First-principles data

1. freestanding (1̄01)-oriented monoclinic HfO₂ (P21/c) thin film with a thickness of 8 cation layers, biaxially strained by +1.5%, no adsorbates: r²SCAN+rVV10 (remark: this method missed its lab check) percentage change from bulk in the separation of cation layers 1 and 2 (labelled from the surface inwards, mean of upper and lower faces) -12.9 %, percentage change from bulk in the separation of cation layers 2 and 3 (labelled from the surface inwards, mean of upper and lower faces) -5.8 %, percentage change from bulk in the separation of cation layers 3 and 4 (labelled from the surface inwards, mean of upper and lower faces) 1.8 %, percentage change from bulk in the separation of cation layers 4 and 5 (labelled from the surface inwards, mean of upper and lower faces) -4.0 %
2. gas-phase dissociative ionization e⁻ + tmeda → (CH3)2NCHCH2N(CH3)2⁺ + H + 2 e⁻, parent molecule: tetramethylethylenediamine: PBE0-D3(BJ)//ωB97X-D3(BJ) thermochemical threshold at 0 K 8.78 eV
3. amorphous SiO₂ with 4.1×10¹⁴ OH/cm², reaction O-[C4H12NSi]* + HfCp2Me2 → O-Hf(C5H5)2Me* + [C4H12NSi]Me (HfCp2Me2 = bis(cyclopentadienyl)dimethylhafnium) at a full inhibitor layer of bis(dimethylamino)dimethylsilane (bound by SiMe2(NMe2)2 + H* → SiC4H12N* + C2H7N; 2.1 per nm²), less one molecule per cell,, supercell area of 1.45 nm²: optB88-vdW//r²SCAN+rVV10 (remark: not checked against measurements; a higher saddle may lie on the way; from a constrained structure, not a true saddle; one patch of a glass that a learned potential made; the reference layer relaxed to a lower form; the slab has a lower form) transition-state energy referenced to the reactants at infinite separation 1.96 eV, activation barrier from the adsorbed state 3.06 eV
4. bare (110) face of tungsten, full inhibitor layer of butyl(dimethylamino)dimethylsilane (bound by SiMe2(nBu)(NMe2) → SiC8H20N* + ½ H2), 1.48 nm² supercell, coverage of 2.0 molecules/nm²: RPBE//r²SCAN+rVV10 (remark: r2SCAN+rVV10 missed its lab check on layers' densities and losses) average energy change of the reaction per molecule 1.11 eV, ΔEr of re-attaching the weakest-held molecule 1.75 eV
5. substitutional Sc at a site 2.1 Å below the Ru(0001) surface: rev-vdW-DF2 (remark: this method missed its lab check on pure metals) E_sub (Sc replacing Ru, solid Sc and Ru as references) -0.60 eV, ΔE_seg (this site minus the equivalent site at 4.2 Å depth) -0.40 eV
6. amorphous InGaZnO4 with 6.9 OH per nm², C atom (in CO2; bonded to 2 O, and to O of the surface) of reacted CO2 (turned into CHO3 (with OH from the slab, on In and Zn)), coverage 0.86 per nm²: r²SCAN ΔSCF on r²SCAN+rVV10 geometries (remark: not checked against measurements; one small patch, and a learned potential made the glass; the surface is metastable, as it has a lower form; other products may be lower; less sure, as electrons probably drifted into a level that the hole pulls down) ΔBE(C 1s) vs. gas-phase CO₂ (reference C bonded to 2 O) -2.76 eV, screening term in ΔEB(C 1s) relative to C bound to 2 O in CO₂(g) -2.83 eV
7. MoO(NH)Cl₃ on Mo/N-terminated β-Mo₂N(001): RPBE//rev-vdW-DF2 (remark: the same calculation in rev-vdW-DF2 missed its lab check) energy of formation from Mo(s), HCl(g), NH₃(g), H₂O(g) and H₂(g) -4.22 eV
8. Si(111) covered by 1 ML H (one per top Si atom), etch step (*Si)3SiH + Br2(g) → (*Si)2SiHBr + *SiBr (Br2 breaking the Si-Si back bond), cell area 1.15 nm²: RPBE//r²SCAN+rVV10 (remark: r2SCAN+rVV10 missed its lab check on barriers; a lower path may exist) activation energy from the adsorbed state 1.09 eV, energy of the TS referenced to the separated reactants 1.19 eV, overall activation barrier (maximum energy increase from any state to a subsequent one) 1.32 eV
9. Mo(110), with half a layer of O in threefold hollows (2×1), C atom (bonded to 3 H and N; one of 8 alike) of intact adsorbed Hf(NMe2)4, coverage 0.89 per nm²: r²SCAN on r²SCAN+rVV10 geometries (remark: partly dissociated, with a bond stretched by over 18%; at best metastable, as a reacted form is lower) ground-state Bader charge of C 0.39 e, range of initial-state C 1s core-level shifts among like atoms (max − min) 0.54 eV
10. removal of PF₃ from gaseous Rh(PF₃)₄ to leave Rh(PF₃)₃: PBE0-D3(BJ)//ωB97X-D3(BJ) (remark: not checked against measurements) 0 K bond dissociation energy 1.38 eV
11. wurtzite gallium nitride, substitutional Sn impurity at the Ga site, charge +1, atom: N with 3 Ga at 1.97 Å and 1 Sn at 2.05 Å, 2.1 Å from the defect: r²SCAN ground-state Bader charge of N -1.60 e, defect-induced change in the Bader charge on nitrogen 0.01 e
12. extra Ru atom in OSG (SiCOH) with a CH3:Si ratio of 1:3, q = +1, mean over supercells: r²SCAN (remark: the glass is a bond-switching model) q_Bader(Ru) at the starting point of migration 0.78 e, N↑ − N↓ in the initial state of migration 3 Bohr magnetons, NN distance of Ru (initial state, IS, of the migration path) 2.19 Å, host strain energy at the start of the migration path 0.42 eV
13. Bi diffusion along the Σ5 (310)[001] symmetric tilt grain boundary in fcc Cu: RPBE (remark: the same calculation in r2SCAN missed its lab check) vacancy-mediated migration barrier of substitutional Bi on Cu sites along [001], as an Bi–vacancy pair 1.49 eV, vacancy-mediated migration barrier of substitutional Bi on Cu sites along [13̄0], as an Bi–vacancy pair 1.67 eV
14. hydroxylated monoclinic ZrO2(-111), with 4.5 bridging OH per nm², reaction O-[C6H11]* + Ru(EtCp)2 → O-Ru(EtCp)* + [C6H11]EtCp* (Ru(EtCp)2 = bis(ethylcyclopentadienyl)ruthenium) at a full inhibitor layer of 3-hexyne (bound by hexyne + H* → C6H11*; 3.0 per nm²), 1.33 nm² cell, gas at 10 Pa: transition-state theory on optB88-vdW//r²SCAN+rVV10 (remark: not checked against measurements; from a constrained structure, not a true saddle; with estimated vibrations) log10 of the forward rate constant from the adsorbed state (s⁻¹) at 250 °C -63.7
15. beta-silicon nitride in P6₃/m, #176, substitutional C impurity at the N site, N site at Wyckoff 2c (C3 axis), q = 0, 1 unpaired e⁻, 1×10²⁰ defects/cm³: r²SCAN + T-matrix and Boltzmann transport (remark: this method missed its lab check; leaves out scattering by the defect's spin or reorientation; this method makes the pure crystal's conductivity far too high) lattice thermal conductivity perpendicular to the c axis at room temperature 127 W/m-K, κL ∥ c at room temperature 286 W/m-K
16. heavily P-doped Si₃Ge (P-4m2, doping level 1.5×10²¹ cm⁻³, 12.5% of Ge replaced), chemically ordered alloy, periodic neutral impurities, r2SCAN lattice of the undoped host, spin-orbit coupling neglected: TASK on r²SCAN geometries (remark: not checked against measurements) number of conduction-band electrons per donor 1